DFT results

Within transition-state theory on PBE0-D3(BJ), the gas-phase reaction SbH2(NHtBu) → SbH + tBuNH2 (remark: not checked against measurements; the products need a change of spin) is found to have a log10 of the HPL rate constant k∞ in s⁻¹ at 200 °C of -5.4, a log10 of the HPL rate constant k∞ in s⁻¹ at 300 °C of -2.1 and a log10 of the HPL rate constant k∞ in s⁻¹ at 400 °C of 0.2.
Within transition-state theory on PBE0-D3(BJ), the gas-phase reaction AlCl2(StBu) → AlCl2(SH) + Me2C=CH2 (remark: not checked against measurements) is found to have a log10 of the HPL rate constant k∞ in s⁻¹ at 200 °C of -6.7, a log10 of the HPL rate constant k∞ in s⁻¹ at 300 °C of -3.0 and a log10 of the HPL rate constant k∞ in s⁻¹ at 400 °C of -0.4.
Within transition-state theory on r²SCAN-D4//PBE0-D3(BJ), the gas-phase reaction Hf(NHtBu)(OMe)3 → Hf(NH2)(OMe)3 + Me2C=CH2 (remark: not checked against measurements) is found to have a log10 of the HPL rate constant k∞ in s⁻¹ at 200 °C of -17.6, a log10 of the HPL rate constant k∞ in s⁻¹ at 300 °C of -12.1 and a log10 of the HPL rate constant k∞ in s⁻¹ at 400 °C of -8.3.
Within transition-state theory on PBE0-D3(BJ), the gas-phase reaction Mg(vinyl)2 → MgH(vinyl) + C2H2 (remark: not checked against measurements) is found to have a log10 of the HPL rate constant k∞ in s⁻¹ at 200 °C of -8.6, a log10 of the HPL rate constant k∞ in s⁻¹ at 300 °C of -4.8 and a log10 of the HPL rate constant k∞ in s⁻¹ at 400 °C of -2.1.
the gas-phase reaction Pb(NEtMe)2 → Pb(NHMe)(NEtMe) + C2H4 was studied in transition-state theory on PBE0-D3(BJ) (remark: not checked against measurements), where its log10 of the HPL rate constant k∞ in s⁻¹ at 200 °C equals -13.3, its log10 of the HPL rate constant k∞ in s⁻¹ at 300 °C equals -8.6 and its log10 of the HPL rate constant k∞ in s⁻¹ at 400 °C equals -5.3.
the gas-phase reaction ZnH(OMe) → Zn + MeOH was studied in transition-state theory on PBE0-D3(BJ) (remark: not checked against measurements), where its log10 of the HPL rate constant k∞ in s⁻¹ at 200 °C equals -13.8, its log10 of the HPL rate constant k∞ in s⁻¹ at 300 °C equals -8.9 and its log10 of the HPL rate constant k∞ in s⁻¹ at 400 °C equals -5.5.
Within transition-state theory on CCSD(T)//PBE0-D3(BJ), the gas-phase reaction TaF4(NEtMe) → TaHF4 + MeN=CHMe (remark: not checked against measurements; the saddle lies below the separated products) is found to have a log10 of the HPL rate constant k∞ in s⁻¹ at 200 °C of -6.1, a log10 of the HPL rate constant k∞ in s⁻¹ at 300 °C of -2.8 and a log10 of the HPL rate constant k∞ in s⁻¹ at 400 °C of -0.4.
the gas-phase reaction Zr(NEtMe)4 → Zr(NHMe)(NEtMe)3 + C2H4 was studied in transition-state theory on ωB97M(2)//PBE0-D3(BJ) (remark: not checked against measurements), where its log10 of the HPL rate constant k∞ in s⁻¹ at 200 °C equals -16.6, its log10 of the HPL rate constant k∞ in s⁻¹ at 300 °C equals -11.3 and its log10 of the HPL rate constant k∞ in s⁻¹ at 400 °C equals -7.7.
Within transition-state theory on ωB97M(2)//PBE0-D3(BJ), the gas-phase reaction Zn(iPr)Cl → ZnHCl + propene (remark: not checked against measurements) is found to have a log10 of the HPL rate constant k∞ in s⁻¹ at 200 °C of -11.1, a log10 of the HPL rate constant k∞ in s⁻¹ at 300 °C of -6.8 and a log10 of the HPL rate constant k∞ in s⁻¹ at 400 °C of -3.7.
the gas-phase reaction InH2Me → InH + CH4 was studied in transition-state theory on r²SCAN-D4//PBE0-D3(BJ) (remark: not checked against measurements), where its log10 of the HPL rate constant k∞ in s⁻¹ at 200 °C equals -10.2, its log10 of the HPL rate constant k∞ in s⁻¹ at 300 °C equals -6.0 and its log10 of the HPL rate constant k∞ in s⁻¹ at 400 °C equals -3.1.
Within transition-state theory on ωB97M(2)//PBE0-D3(BJ), the gas-phase reaction W(NEt2)6 → W(NHEt)(NEt2)5 + C2H4 (remark: not checked against measurements) is found to have a log10 of the HPL rate constant k∞ in s⁻¹ at 200 °C of -17.6, a log10 of the HPL rate constant k∞ in s⁻¹ at 300 °C of -12.1 and a log10 of the HPL rate constant k∞ in s⁻¹ at 400 °C of -8.2.
the gas-phase reaction Ga(NMe2)3 → GaH(NMe2)2 + MeN=CH2 was studied in transition-state theory on ωB97M-V//PBE0-D3(BJ) (remark: not checked against measurements), where its log10 of the HPL rate constant k∞ in s⁻¹ at 200 °C equals -7.7, its log10 of the HPL rate constant k∞ in s⁻¹ at 300 °C equals -4.0 and its log10 of the HPL rate constant k∞ in s⁻¹ at 400 °C equals -1.4.
the gas-phase reaction W(OEt)5 → WH(OEt)4 + MeCHO was studied in transition-state theory on r²SCAN-D4//PBE0-D3(BJ) (remark: not checked against measurements; the saddle lies below the separated products), where its log10 of the HPL rate constant k∞ in s⁻¹ at 200 °C equals -3.9, its log10 of the HPL rate constant k∞ in s⁻¹ at 300 °C equals -0.9 and its log10 of the HPL rate constant k∞ in s⁻¹ at 400 °C equals 1.2.
the gas-phase reaction BCl2(NHMe) → BHCl2 + HN=CH2 was studied in transition-state theory on r²SCAN-D4//PBE0-D3(BJ) (remark: not checked against measurements), where its log10 of the HPL rate constant k∞ in s⁻¹ at 200 °C equals -16.9, its log10 of the HPL rate constant k∞ in s⁻¹ at 300 °C equals -11.6 and its log10 of the HPL rate constant k∞ in s⁻¹ at 400 °C equals -8.0.
the gas-phase reaction SiH3I → SiH2 + HI was studied in transition-state theory on CCSD(T)//PBE0-D3(BJ) (remark: not checked against measurements; the saddle lies below the separated products), where its log10 of the HPL rate constant k∞ in s⁻¹ at 200 °C equals -16.6, its log10 of the HPL rate constant k∞ in s⁻¹ at 300 °C equals -11.1 and its log10 of the HPL rate constant k∞ in s⁻¹ at 400 °C equals -7.2.
Within transition-state theory on ωB97M(2)//PBE0-D3(BJ), the gas-phase reaction Ta(OEt)5 → Ta(OH)(OEt)4 + C2H4 (remark: not checked against measurements) is found to have a log10 of the HPL rate constant k∞ in s⁻¹ at 200 °C of -15.1, a log10 of the HPL rate constant k∞ in s⁻¹ at 300 °C of -10.1 and a log10 of the HPL rate constant k∞ in s⁻¹ at 400 °C of -6.5.